Compound, Space group, Case, Functional, Remark, Result
Hf4ZrN4, I4/m, -, DFT-PBEsol, without LO-TO splitting, highest phonon wavenumber at q = 0 (without LO–TO splitting) 555 cm^-1
SbOCl2Br, C2/m, -, DFT-r2SCAN, -, mh* (harmonic average over directions) 2.058 m_e
BaSrLuAsO6, F-43m, -, BLYP, -, bulk elastic modulus 132 GPa
TiSi2Se6, P-31m, -, vdW-DF2, -, volume 23.4 Å³/atom
VWIrNi, Pmmm, -, HSE12, -, volume 13.1 Å³/atom
Zr2PtPdSi2, P-6m2, -, PET-OMAD-S (machine-learned potential), -, minimum optical phonon frequency ω_min at the Γ point (imaginary modes negative) -132.4 cm^-1
Mg2SeTe, P4/mmm, -, DFT (LDA), -, elastic stiffness constant C33 127.6 GPa; elastic stiffness constant C44 36.84 GPa; νH 0.221; longitudinal sound velocity vl (polycrystalline) 5.017 km s⁻¹; shear sound speed (polycrystalline) 3.002 km s⁻¹; Debye temperature from elastic constants 348.3 K
InAl2P2As, I-4m2, (110)-plane biaxial strain: -3%, DFT-r2SCAN, -, volume 22.2 Å³/atom
Al4AsP3, Amm2, -, PET-OMat-S+D3(BJ) (machine-learned potential), -, "Hill shear modulus 44.66 GPa; modulus of elasticity (Hill average) 113.8 GPa; νH 0.274; theoretical Vickers hardness (Hv, empirical model) 6.744 GPa; longitudinal sound velocity vl (polycrystalline) 7.230 km s⁻¹; shear sound speed (polycrystalline) 4.033 km s⁻¹"
K2TlAsCl6, R3, (11-20)-plane biaxial strain: +0.8%, DFT-HSE06, "doubtful: the cells may differ in a second way, such as a distortion that only some of them made, so their differences needn't come from the stated change", calculated minimum direct band gap 3.179 eV
CsRb2KS2, P-4m2, -, rSCAN, doubtful, mh* (harmonic average over directions) 2.462 m_e
Rb2LiRhF6, Fm-3m, -, PET-OMat-S+D3(BJ) (machine-learned potential), without LO-TO splitting, highest phonon wavenumber at q = 0 (without LO–TO splitting) 509 cm^-1